First-principles data

B$_4$C(010)/YTaO$_4$(010) stack | r2SCAN+rVV10 with HSE06 band edges | valence band offset ΔE$_v$ (positive if lower in the substrate): 2.43 eV | conduction band offset ΔE$_c$ (positive if lower in the substrate): 0.583 eV
P63/mmc YCuO2(11-22) on I-42d CuInTe2(001) | r2SCAN+rVV10 with HSE06 band edges | valence band offset ΔE$_v$ (positive if lower in the substrate): -1.30 eV | conduction band offset ΔE$_c$ (positive if lower in the substrate): 1.80 eV
Ag$_2$GeO$_3$(001)/SnO$_2$(110) stack, coincidence cell 2 | r2SCAN+rVV10 with HSE06 band edges | valence band offset ΔE$_v$ (positive if lower in the substrate): 1.82 eV | conduction band offset ΔE$_c$ (positive if lower in the substrate): 0.207 eV
Mg$_2$GeO$_4$(110)/ZnFe$_2$O$_4$(110) stack | r2SCAN+rVV10 with HSE06 band edges | valence band offset ΔE$_v$ (positive if lower in the substrate): -1.70 eV | conduction band offset ΔE$_c$ (positive if lower in the substrate): 0.663 eV
Bi$_2$TeO$_6$(010)/SrWO$_4$(001) stack | r2SCAN+rVV10 with HSE06 band edges | valence band offset ΔE$_v$ (positive if lower in the substrate): 1.06 eV | conduction band offset ΔE$_c$ (positive if lower in the substrate): -1.92 eV
ThS$_2$(001)/Sb$_2$Te$_3$(0001) stack | r2SCAN+rVV10 with HSE06 band edges | valence band offset ΔE$_v$ (positive if lower in the substrate): -0.351 eV | conduction band offset ΔE$_c$ (positive if lower in the substrate): 1.09 eV
F-43m ZnSe(110) on Fd-3m ZnAl2O4(110) | r2SCAN+rVV10 with HSE06 band edges | valence band offset ΔE$_v$ (positive if lower in the substrate): 2.67 eV | conduction band offset ΔE$_c$ (positive if lower in the substrate): -1.03 eV
KNdS$_2$(10$\bar{1}$4)/tetragonal BaTiO$_3$(210) stack | r2SCAN+rVV10 with HSE06 band edges (remark: 4f levels left out) | valence band offset ΔE$_v$ (positive if lower in the substrate): 0.873 eV | conduction band offset ΔE$_c$ (positive if lower in the substrate): 0.661 eV
BiAlO$_3$(11$\bar{2}$0)/YAlO$_3$(001) stack | r2SCAN+rVV10 with HSE06 band edges | valence band offset ΔE$_v$ (positive if lower in the substrate): 0.523 eV | conduction band offset ΔE$_c$ (positive if lower in the substrate): -3.15 eV
Ba$_4$Sb$_2$O(001)/LiI(100) stack | r2SCAN+rVV10 with HSE06 band edges | valence band offset ΔE$_v$ (positive if lower in the substrate): 2.17 eV | conduction band offset ΔE$_c$ (positive if lower in the substrate): -1.83 eV
TlI(010)/Ge$_2$As$_2$Te$_5$(0001) stack | r2SCAN+rVV10 with HSE06 band edges | valence band offset ΔE$_v$ (positive if lower in the substrate): -0.750 eV | conduction band offset ΔE$_c$ (positive if lower in the substrate): 1.05 eV
MgH$_2$(110)/Te$_2$O$_5$(001) stack | r2SCAN+rVV10 with HSE06 band edges | valence band offset ΔE$_v$ (positive if lower in the substrate): 0.660 eV | conduction band offset ΔE$_c$ (positive if lower in the substrate): 2.21 eV
I4mm BaSrTi2O6(100) [perovskite (110)] on Pnma YScO3(100) | r2SCAN+rVV10 with HSE06 band edges | valence band offset ΔE$_v$ (positive if lower in the substrate): 0.230 eV | conduction band offset ΔE$_c$ (positive if lower in the substrate): -2.77 eV
AlInP$_2$(100) [zincblende (110)]/K$_3$As(10$\bar{1}$0) stack, coincidence cell 2 | r2SCAN+rVV10 with HSE06 band edges | valence band offset ΔE$_v$ (positive if lower in the substrate): -1.37 eV | conduction band offset ΔE$_c$ (positive if lower in the substrate): 0.0892 eV
R-3m Ba2NF(10-14) on P63/mmc MoSe2(0001) | r2SCAN+rVV10 with HSE06 band edges | valence band offset ΔE$_v$ (positive if lower in the substrate): 0.550 eV | conduction band offset ΔE$_c$ (positive if lower in the substrate): 0.987 eV
P63/mmc WSe2(0001) on P-3m1 MgAl2C2(0001) | r2SCAN+rVV10 with HSE06 band edges | valence band offset ΔE$_v$ (positive if lower in the substrate): -0.820 eV | conduction band offset ΔE$_c$ (positive if lower in the substrate): -1.93 eV
Pb$_2$ZrTiO$_6$(100) [perovskite (110)]/cubic GeTe(110) stack, coincidence cell 2 | r2SCAN+rVV10 with HSE06 band edges | valence band offset ΔE$_v$ (positive if lower in the substrate): -2.98 eV
MgIn$_2$S$_4$(100)/Cu$_2$HgGeS$_4$(001) stack | r2SCAN+rVV10 with HSE06 band edges | valence band offset ΔE$_v$ (positive if lower in the substrate): -2.02 eV | conduction band offset ΔE$_c$ (positive if lower in the substrate): -0.374 eV
P63/mmc BN(0001) on P42/mnm MnO2(101) | r2SCAN+rVV10 with HSE06 band edges | valence band offset ΔE$_v$ (positive if lower in the substrate): 0.544 eV | conduction band offset ΔE$_c$ (positive if lower in the substrate): 4.29 eV
Bi$_2$MoO$_6$(100)/MoSe$_2$(0001) stack | r2SCAN+rVV10 with HSE06 band edges | valence band offset ΔE$_v$ (positive if lower in the substrate): -1.65 eV | conduction band offset ΔE$_c$ (positive if lower in the substrate): -0.00981 eV
GdAlO$_3$(100)/Y$_3$TaO$_7$(100) stack | r2SCAN+rVV10 with HSE06 band edges (remark: 4f levels left out) | valence band offset ΔE$_v$ (positive if lower in the substrate): -0.195 eV | conduction band offset ΔE$_c$ (positive if lower in the substrate): 1.58 eV
InP(110)/Bi$_4$Si$_3$O$_{12}$(110) stack | r2SCAN+rVV10 with HSE06 band edges | valence band offset ΔE$_v$ (positive if lower in the substrate): 1.69 eV | conduction band offset ΔE$_c$ (positive if lower in the substrate): -1.76 eV
HfSe$_3$(101)/hexagonal Si$_3$N$_4$(10$\bar{1}$0) stack | r2SCAN+rVV10 with HSE06 band edges | valence band offset ΔE$_v$ (positive if lower in the substrate): 1.22 eV | conduction band offset ΔE$_c$ (positive if lower in the substrate): -3.75 eV
PbTe(100)/trigonal Pr$_2$O$_3$(0001) stack | r2SCAN+rVV10 with HSE06 band edges (remark: 4f levels left out) | valence band offset ΔE$_v$ (positive if lower in the substrate): 2.31 eV | conduction band offset ΔE$_c$ (positive if lower in the substrate): -2.51 eV